Ca6SeTeS4 in C2 by HSE06 hybrid DFT => mean distance from Ca to its 6 nearest neighbours 2.935 Å